We ran HSE06 on Ca8Cd3Ag in P422 and found that its heat of formation is -0.22 eV atom⁻¹.
We ran SCAN on Ta2Zr2MoP5 in P-6m2 (remark: doubtful: it includes the strain energy of another functional's geometry) and found that its heat of formation is -0.99 eV atom⁻¹.
We ran SevenNet-l3i5 (machine-learned potential) on cubic HfAuCd2 in F-43m and found that its heat of formation is -0.15 eV atom⁻¹.
When LaCuTe in P-6m2 is calculated with PET-OMat-S (machine-learned potential), the heat of formation is -0.78 eV atom⁻¹.
We ran PBEsol on CuInGa4S8 in P-42m and found that its heat of formation is -0.65 eV atom⁻¹.
We ran PBEsol+D3(BJ) on chalcopyrite AgInSe2 and found that its heat of formation is -0.29 eV atom⁻¹. When it is measured, the formation enthalpy is -241.8 kJ/mol.
We ran r²SCAN on rhombohedral CdGaSbS in R3m and found that its heat of formation is -0.50 eV atom⁻¹.
When tetragonal Ta2VC2Si in I4mm is calculated with PET-MAD-S 1.6 (machine-learned potential), the heat of formation is -0.39 eV atom⁻¹.
We ran r²SCAN on orthorhombic Ag2MnZrSe4 in Fmm2 and found that its heat of formation is -0.79 eV atom⁻¹.
When monoclinic CdZn2Te3 in Cc is calculated with SevenNet-l3i5+D3(BJ) (machine-learned potential), the heat of formation is -0.39 eV atom⁻¹.
When rhombohedral ZnSiN2 in R-3m is calculated with RPA@r2SCAN, the heat of formation is -0.48 eV atom⁻¹.
We ran PBEsol on La2ScRhZn2 in I4/mmm and found that its heat of formation is -0.38 eV atom⁻¹.
When In6GaAlSb8 in R3m is calculated with PET-OMAD-S (machine-learned potential), the heat of formation is -0.07 eV atom⁻¹.
We ran r²SCAN on monoclinic Ca4Ir3RhAg2 in Cm and found that its heat of formation is -0.34 eV atom⁻¹.
We ran TM on orthorhombic ordered Ta0.5Nb0.5N in Pmm2 and found that its heat of formation is -1.28 eV atom⁻¹.
We ran r²SCAN on rhombohedral NaAlSbH in R3m and found that its heat of formation is -0.32 eV atom⁻¹.